DFT results

formula	symmetry	system	method	remark	result
monoclinic HfO2	P21/c, #14	La–Ta defect pair (La_Hf–Ta_Hf), charge -1, spin 1/2, about C1 symmetry, nucleus: O with 3 Hf at 2.07 to 2.34 Å, 1 Ta at 2.25 Å and 1 O at 2.38 Å, 2.25 Å from the atom with the most spin	r2SCAN on HSE06 geometries	the sign means little, as η is near 1	quadrupole coupling eQVzz/h of ¹⁷O 1.37 MHz
α-Al2O3	R-3c, #167	Ca–Hf defect pair (Ca_Al–Hf_Al), charge +2, spin 1, about C1 symmetry, nucleus: O with 3 Al at 1.87 to 1.94 Å, 1 O at 2.13 Å and 1 Ca at 2.14 Å, 5.83 Å from the atom with the most spin	r2SCAN on HSE06 geometries	-	quadrupole coupling eQVzz/h of ¹⁷O -6.20 MHz; net spin on the atom (in its Voronoi cell) 0.414 electrons
magnesium oxide MgO	-	N–Ti defect pair (N_O–Ti_Mg), charge 0, spin 1/2, about C4v symmetry, nucleus: O with 6 Mg at 2.09 to 2.10 Å, 4.71 Å from the atom with the most spin, mean of 8 alike	r2SCAN on HSE06 geometries	-	quadrupole coupling eQVzz/h of ¹⁷O 0.05 MHz; net spin on the atom (in its Voronoi cell) 0.001 electrons
baddeleyite (ZrO2)	-	Cl–Ta defect pair (Cl_O–Ta_Zr), charge 0, spin 1, on the O site with 3 Zr at a mean 2.09 Å, about C1 symmetry, nucleus: O with 3 Zr at 2.15 to 2.21 Å and 1 Ta at 2.16 Å, 2.16 Å from the atom with the most spin	r2SCAN on HSE06 geometries	the sign means little, as η is near 1	quadrupole coupling eQVzz/h of ¹⁷O -0.80 MHz
ordered Hf0.5Zr0.5O2	Pc, #7	Sc–vacancy defect pair (Sc_Hf–v_O), polar orthorhombic phase, Hf and Zr in alternate (001) planes, charge 0, spin 1/2, on the O site with 2 Hf and 1 Zr at a mean 2.11 Å, about C1 symmetry, nucleus: O with 2 Hf at 2.02 to 2.20 Å and 1 Zr at 2.15 Å, 4.06 Å from the atom with the most spin	r2SCAN on HSE06 geometries	-	quadrupole coupling eQVzz/h of ¹⁷O 1.55 MHz; net spin on the atom (in its Voronoi cell) 0.037 electrons